First-principles data

Rh$_{3}$Ca$_{3}$Ge$_{8}$ (C2/m) was studied in r2SCAN meta-GGA, where its reflectance (λ = 450 nm) equals 50 %, its reflectance (λ = 550 nm) equals 55 %, its reflectance (λ = 633 nm) equals 57 % and its reflectance (λ = 650 nm) equals 57 %. Within r2SCAN meta-GGA, Ga$_{5}$Cu$_{2}$Sc$_{4}$ (P2/m) is found to have a reflectance (λ = 450 nm) of 48 %, a reflectance (λ = 550 nm) of 49 %, a reflectance (λ = 633 nm) of 52 % and a reflectance (λ = 650 nm) of 52 %.